Computed values

At the PBEsol on HSE06 geometries level, the nitrogen-tantalum pair (N<sub>O</sub>–Ta<sub>Hf</sub>) in monoclinic HfO<sub>2</sub> [P2<sub>1</sub>/c] (charge -1, spin 1/2, on the O site with 4 Hf at a mean 2.20 Å, about C1 symmetry, nucleus: O with 3 Hf at 2.14 to 2.22 Å and 1 Ta at 2.18 Å, 2.18 Å from the atom with the most spin) shows an isotropic ¹⁷O hyperfine coupling a of 1.43 MHz, an axial ¹⁷O hyperfine coupling b (A∥ = a + 2b) of -4.99 MHz, a quadrupole coupling eQVzz/h of ¹⁷O of -1.55 MHz and a net spin on the atom (in its Voronoi cell) of 0.052 electrons. According to hybrid DFT (HSE06), a lead substitutional on aluminum in alpha-Al<sub>2</sub>O<sub>3</sub> [R-3c] (charge 0, spin 1/2, about C3 symmetry, nucleus: O with 3 Al at 1.81 to 1.94 Å and 1 Pb at 2.10 Å, 2.1 Å from the atom with the most spin, mean of 3 alike) has an isotropic ¹⁷O hyperfine coupling a of -92.4 MHz, an axial ¹⁷O hyperfine coupling b (A∥ = a + 2b) of -27.6 MHz, a quadrupole coupling eQVzz/h of ¹⁷O of 1.98 MHz, a field-gradient asymmetry η of 0.36, a net spin on the atom (in its Voronoi cell) of 0.154 electrons and a net s spin on the atom (in its PAW sphere) of 0.011 electrons. According to hybrid DFT (HSE06), Ga on Zr's site next to a vacancy of O in monoclinic ZrO2 [P21/c] (charge 0, spin 1/2, on the O site with 3 Zr at a mean 2.09 Å, about C1 symmetry, nucleus: O with 1 Ga at 1.91 Å and 2 Zr at 2.04 to 2.16 Å, 4.04 Å from the atom with the most spin) (remark: this charge is never the stable one) has an isotropic ¹⁷O hyperfine coupling a of -19.2 MHz, an axial ¹⁷O hyperfine coupling b (A∥ = a + 2b) of -2.37 MHz, a quadrupole coupling eQVzz/h of ¹⁷O of -2.72 MHz, a field-gradient asymmetry η of 0.21, a net spin on the atom (in its Voronoi cell) of 0.030 electrons and a net s spin on the atom (in its PAW sphere) of 0.002 electrons.